First-principles data

rev-vdW-DF2 predicts that NpOI (No. 129) has a magnetization M of 1.3 μ_B/atom.
optPBE-vdW predicts that the (10-10) surface of FeB2 (P63/mmc) (9.6 Å film) has a magnetization M of 0.1 μ_B/atom.
HISS gives the (10-11) surface plane of SrMn2F6 (No. 162) (7.0 Å film) a magnetization M of 1.1 μ_B/atom.
HSE06 hybrid DFT predicts that the (100) surface plane of BaMnFeP2 (No. 119) (7.6 Å film) has a magnetization M of 1.4 μ_B/atom.
DFT (PBEsol) predicts that MnCoFe6Pt2Ni6 (Cm) has a magnetization M of 1.5 μ_B/atom.
HSE06 hybrid DFT predicts that a (110) surface slab of InMnI3 (about 8 Å thick (on the ordered crystal's own axes), with Cl for the outermost I) has a magnetization M of 1.0 μ_B/atom.
HSE06 hybrid DFT gives the (110) surface of Zr2FeIn (P4/mmm) (8.9 Å film) a magnetization M of 0.1 μ_B/atom.
PBEsol+SOC gives the (001) surface of Cs4RuO4 (I4/m) (5.9 Å film) (remark: not the ground state) a magnetization M of 0.2 μ_B/atom.
DFT (PBEsol) predicts that the (0001) surface of Ho2O3 (P-3m1) (11.5 Å film) (remark: not the ground state) has a magnetization M of 1.6 μ_B/atom.
HSE06 hybrid DFT gives a nanosheet of HfMoSn2Se8 (No. 12) (2 layers) (remark: not the ground state) a magnetization M of 0.2 μ_B/atom.
DFT (PBEsol) predicts that the (110) surface of Cs2KNiF6 (Fm-3m) (9.4 Å film) (remark: doubtful: the cell isn't fully relaxed) has a magnetization M of 0.1 μ_B/atom.
DFT (PBEsol) predicts that the (010) surface plane of Co3Pt3Ni2 (No. 71) (9.3 Å film) has a magnetization M of 1.1 μ_B/atom.
DFT (PBEsol) predicts that the (110) surface of YbVO4 (I41/amd) (4.9 Å film) has a magnetization M of 0.2 μ_B/atom.
LAK gives Ti2VIr (Fm-3m) a magnetization M of 0.5 μ_B/atom.
DFT (PBEsol) gives a (110) surface slab of Pd5Sn (about 9 Å thick ({111} on the underlying cubic axes), with Ni for the outermost Pd) a magnetization M of 0.2 μ_B/atom.
r2SCAN meta-GGA predicts that the (110) surface plane of MgVO3 (No. 63) (14.0 Å film) has a magnetization M of 0.2 μ_B/atom.
HLE17 gives a nanosheet of CrSCl (No. 156) (2 layers) a magnetization M of 1.0 μ_B/atom.
DFT-LDA gives Hf2VS3Se3 (Cm) a magnetization M of 0.1 μ_B/atom.
r2SCAN meta-GGA gives the (010) surface plane of BaVSn2F8 (No. 2) (5.5 Å film) a magnetization M of 0.2 μ_B/atom.
vdW-DF gives the (100) surface plane of Pt5Ni4 (No. 12) (8.0 Å film) a magnetization M of 0.5 μ_B/atom.
r2SCAN meta-GGA predicts that UNi2As2 (No. 129) has a magnetization M of 0.5 μ_B/atom.
PBEsol+SOC gives the (11-20) surface of Ni3Cu (R-3m) (3.7 Å film) a magnetization M of 0.5 μ_B/atom.
DFT (PBEsol) gives MnFeGe (No. 62) a magnetization M of 1.6 μ_B/atom.
DFT (PBEsol) gives Mn4OsSi (No. 10) (remark: doubtful: it relaxed to a cell whose proportions differ from the given one's by over 8%) a magnetization M of 0.2 μ_B/atom.
PBEsol+SOC predicts that GdYSc2O6 (Pmn21) has a magnetization M of 0.7 μ_B/atom.
r2SCAN meta-GGA gives the (11-20) surface plane of Ru2CoNi2Al3 (No. 160) (6.1 Å film) a magnetization M of 0.4 μ_B/atom.
HSE06 hybrid DFT gives the (11-20) surface plane of Mn2Fe2Co (No. 160) (3.6 Å film) a magnetization M of 3.1 μ_B/atom.
DFT (PBEsol) predicts that NiSnO3 (No. 148) has a magnetization M of 0.4 μ_B/atom.
r2SCAN meta-GGA gives the (100) surface plane of BaSrRu2O6 (No. 121) (8.3 Å film) a magnetization M of 0.4 μ_B/atom.
HSE06 hybrid DFT gives the (010) surface of MnFeB2 (Amm2) (5.8 Å film) a magnetization M of 1.4 μ_B/atom.
HSE06 hybrid DFT gives the (010) surface plane of La3Co2Ni4 (No. 12) (5.9 Å film) a magnetization M of 0.5 μ_B/atom.
HSE06 hybrid DFT gives the (0001) surface plane of MnPt3 (No. 194) (9.0 Å film) a magnetization M of 1.3 μ_B/atom.